Task: estimate the r²SCAN result for orthorhombic KCu2VSe4 (Ama2).
Answer: bulk-to-shear modulus ratio 2.28, longitudinal sound velocity 2.91 km s⁻¹, transverse acoustic velocity 1.53 km s⁻¹, mean acoustic wave velocity 1.71 km s⁻¹, ΘD 175 K and κ_min 0.39 W/m-K

Task: estimate the HSE result for monoclinic Ba3MnSb2O9 (C2/c).
Answer: calculated Eg (direct) 3.06 eV and calculated energy gap including spin-orbit interaction 3.07 eV

Task: estimate the r²SCAN result for CrCo2Ni (R-3m).
Answer: number of electrons in occupied 3d states per Cr atom 5.0, mean energy of the filled chromium 3d states measured from the Fermi level -2.76 eV, number of electrons in occupied 3d states per Co atom 7.8, mean energy of the filled cobalt 3d states measured from the Fermi level -2.80 eV, number of electrons in occupied 3d states per Ni atom 8.8 and mean energy of the filled nickel 3d states measured from the Fermi level -2.26 eV

Task: estimate the r²SCAN result for In2O(AsO4) (P-1).
Answer: VB1–VB2 splitting 0.88 eV

Task: estimate the r2SCAN+rVV10 result for Ra2PoBr2 (P-3m1).
Answer: convex hull distance ΔE_hull 27 meV atom⁻¹, E_coh per atom 3.93 eV atom⁻¹, calculated density 6.21 g/cm^3 and formation energy with SOC -2.141 eV atom⁻¹

Task: estimate the r2SCAN+U+rVV10 result for CsBiFeCl6 (C2).
Answer: mean Fe spin moment together with the spin it induces in its surroundings 4 μ_B

Q: What does HSE give for triclinic C16H15ClN2O6 (P-1)?
A: The calculated Eg (direct) is 2.55 eV and the calculated energy gap including spin-orbit interaction is 2.42 eV.

Task: estimate the r2SCAN+rVV10 result for monoclinic Ba2SnAs2 (P21/c).
Answer: electron m* (∥ c) 0.45 m_e, conduction-band effective mass along b 0.50 m_e and electron effective mass m* parallel to the reciprocal axis a* 5.6 m_e

Task: estimate the r²SCAN result for monoclinic HfZr2Ni2Pd2Sb4 (Pm).
Answer: Fermi-level DOS projected onto Hf 5d orbitals (per eV per Hf atom) 0.32, Fermi-level DOS projected onto Zr 4d orbitals (per eV per Zr atom) 0.58, Fermi-level DOS projected onto Ni 3d orbitals (per eV per Ni atom) 0.29, Fermi-level DOS projected onto Pd 4d orbitals (per eV per Pd atom) 0.12, Fermi-level DOS projected onto Sb 5s orbitals (per eV per Sb atom) 0.012 and Fermi-level DOS projected onto Sb 5p orbitals (per eV per Sb atom) 0.12

Q: What does r²SCAN give for LiTiTe2 (P-3m1)?
A: The plasma frequency is 1.22 eV, the √⟨v_F²⟩ is 2.26 ×10⁵ m/s, the product of electrical resistivity ρ and carrier mean free path λ is 78.2 ×10⁻¹⁶ Ω m², the ωp,min is 0.66 eV, the ωp,max is 1.42 eV and the figure of merit ρλ along the optimal transport axis is 58.2 ×10⁻¹⁶ Ω m².

Task: estimate the r²SCAN result for cubic LaNi4Au (F-43m).
Answer: local magnetic moment on La -0.08 μ_B and local magnetic moment on Ni 0.46 μ_B

Q: What does r2SCAN+rVV10 shifted to the HSE06 gap give for tetragonal KLi2NbSe4 (I-42m)?
A: The calculated blueshift of the absorption onset from the bandgap is 0.02 eV, the direct absorption edge (α = 10 μm⁻¹) is 2.67 eV, the direct absorption coefficient at 589 nm is 0.00 per μm and the ideal PCE at 0.5 μm absorber thickness (direct transitions only) is 14.9 %.

Task: estimate the r2SCAN+U result for monoclinic Tl4AcNp3O12 (C2/m).
Answer: formation energy per atom -2.5 eV atom⁻¹

Task: estimate the HSE result for tetragonal K2NaTcO4 (I-4).
Answer: calculated band gap Eg 1.9 eV

Task: estimate the r²SCAN result for cubic Fr2PtH6 (Fm-3m).
Answer: mean Bader basin volume V_Bader of Fr 44.8 Å^3, mean Bader basin volume V_Bader of Pt 21.1 Å^3 and mean Bader basin volume V_Bader of H 10.7 Å^3

Task: estimate the r²SCAN result for tetragonal VRhH (P4/mmm).
Answer: volume-normalized absorption cross section of a small nanosphere in water (400–700 nm) 8.9 μm²/μm³ and volume-normalized absorption cross section of a small nanosphere in water (700–1350 nm) 3.5 μm²/μm³